Computed values

DFT-PBE run on Si₇Ge (#8) finished: ρ_calc = 2.677 g/cm³, mean nearest-neighbor separation = 2.372 Å, unit-cell parameter a = 14.46 Å, b-axis length = 3.883 Å, unit cell dimension c = 6.713 Å, conventional unit cell angle β = 117.6 deg
DFT (LDA) run on Pb₂Sn₂Se₃S (#139) finished: Debye temperature (elastic) = 237.0 K
r2SCAN+rVV10 run on MoReS₃Se (#6) finished: N(E) within ~0.2 eV of EF = 0.498 states/eV per atom
DFT (LDA) run on AlAs (aluminium arsenide), (110) surface, 10.1-Å-thick slab finished: theoretical Eg^dir = 1.235 eV; vs lab value: bulk AlAs (zincblende, F-43m): smallest direct gap = 3.14 eV (300 K, transmission)
rev-vdW-DF2 run on Sb3GaSe2S2Te2 (Cm) finished: mean atomic volume = 27.1 Å3/atom
rSCAN run on MoSeTe (P-3m1), sheet, 3 layers finished: theoretical band gap = 0.64 eV
DFT (LDA) run on HgZnSSe (#160), (112̄0) surface, 8.3-Å-thick slab finished: surface energy γ = 0.49 J/m²
DFT-PBEsol run on FeSe (iron monoselenide), (101̄0)-cut slab, thickness of about 10 Å, with substitution of the outermost Se by Te finished: N(E) within ~0.2 eV of EF = 1.147 states/eV per atom, spin polarisation in the vicinity of the Fermi level = -41.79 %, maximum atom-resolved spin moment = 1.928 μB
DFT-HSE06 run on lead hafnium titanium oxide Pb₂HfTiO₆ (#99), gallium substituting for lead, 1 in every 6 substituted (remark: doubtful) finished: theoretical maximum gap around the Fermi energy = 1.849 eV
PET-OMAD-S (machine-learned potential) run on yttrium scandium indium nitride Y₂Sc₃InN₆ (#8) finished: mean atomic volume = 12.5 Å3/atom
DFT-PBE run on hexagonal lanthanum oxysulphide (#164), (112̄0) surface, 6.1-Å-thick slab finished: electron affinity = 1.78 eV
SevenNet-0 (machine-learned potential) run on YSc2InN4 (Pmmm), O substituting for N (next to 2 In, 2 Sc and 2 Y), 1 in 16 finished: ΔE_sub = -2.60 eV
DFT-PBEsol run on InNbP₂Br₂, freestanding sheet (remark: doubtful) finished: ionization potential (IP) = 5.99 eV
DFT-PBEsol run on hexacelsian (barium aluminum silicate) (#147), tin substituting for silicon, 1 in every 6 substituted finished: ΔE_sub = 5.30 eV
LAK run on Mg₂AsI (#160), (112̄0) surface, 6.6-Å-thick slab (remark: doubtful: the cell's symmetry or starting geometry may have kept it from a lower structure) finished: ionization potential (IP) = 5.09 eV
SevenNet-0 (machine-learned potential) run on Mg₃In₂SiO₈ (#8) finished: Debye temperature (elastic) = 503.2 K
DFT-PBEsol run on gadolinium iron germanide GdFe₂Ge₂ (#139) finished: E_f = -0.54 eV atom⁻¹
DFT-PBE run on vanadium tungsten silicide VW₃Si₈ (#71), (010) surface, 7.9-Å-thick slab finished: theoretical band gap = 0.00 eV
PET-OMAD-S (machine-learned potential) run on Sb2Ga2YN5 (I-4m2) finished: highest Γ-point phonon frequency of the simulation cell = 544.1 cm⁻¹
rev-vdW-DF2 run on alpha-plumbous oxide (#129), freestanding sheet, 2 layers thick finished: mean nearest-neighbor separation = 2.338 Å, vertical distance between the top and bottom atoms = 7.549 Å, average layer spacing d_avg = 5.142 Å
LAK run on TiSiC2 (R3m), (11-20) surface, 9.6 Å film finished: electron affinity = 3.38 eV
DFT (LDA) run on Al-Cu compound AlCu, (100)-cut slab, ~11 Å thick (remark: doubtful) finished: N(E) within ~0.2 eV of EF = 0.357 states/eV per atom
PET-MAD-S 1.6 (machine-learned potential) run on In5P2Sb3 (Imm2) finished: E_f = -0.26 eV atom⁻¹
DFT (LDA) run on barium sodium phosphide BaNaP₆ (#8), hafnium substituting for sodium, 1 in every 4 substituted finished: N(E) within ~0.4 eV of EF = 0.189 states/eV per atom